crystal	space group	system	theory	remark	result
interstitial H near the interface of Si3N4 on the polar faces of GaN	-	4.7 Å into the amorphous Si3N4 from interface 2, the N face, (000-1), of GaN against Si3N4, bonded to 1 N at charge +1, bonded to 1 Si at charge -1	TASK	one site in one model; the same calculation in HSE06 missed its lab check	E_t − E_v (+1/-1), GaN 2.73 eV
amorphous Ga-Zn oxide (Ga:Zn = 5:1)	-	O atom (bonded to 3 Ga; 3.43 Å from the defect) at interstitial H (charge +1; as a hydroxyl; nearest metals Ga at 2.4 Å, Ga at 2.4 Å, Ga at 2.8 Å, Zn at 2.9 Å and Ga at 3.0 Å)	DFT (r2SCAN)	not checked against measurements; a learned potential made the glass; without the cell's charged background, about 0.2 eV higher per unit of positive charge; with the core hole its sign may differ	O 1s XPS binding energy shift (initial-state approximation) referenced to the mean of all O sites in the defect-free film 0.14 eV; O 1s binding energy shift in the initial-state approximation, relative to the same atom without the defect 0.05 eV
SiC (carborundum)	P63mc, no. 186	Ge dopant on the Si sublattice at the C core of the 90° Shockley partial on the basal plane, 4H polytype, Burgers vector 1/3⟨1-100⟩, line along ⟨11-20⟩, glide plane (0001), core structure: glide set, with the single-period reconstruction, one defect per 12.3 Å of line	HSE06 on r²SCAN geometries	the same calculation in r2SCAN missed its lab check in Si	defect–dislocation interaction energy, attraction counted as positive, Fermi energy 0.51 eV above the valence band edge 0.26 eV; defect–dislocation interaction energy, attraction counted as positive, Fermi energy 2.61 eV above the valence band edge 0.26 eV
Au-doped Σ13 (431)[-111] symmetric tilt grain boundary in bcc Mo	-	replacing Mo at the most compressed boundary site, coverage of one solute atom per 1.01 nm²	DFT (r2SCAN)	this method missed its lab check	E_seg vs. substitutional solute in bulk Mo (E_seg < 0: segregation favored) -0.80 eV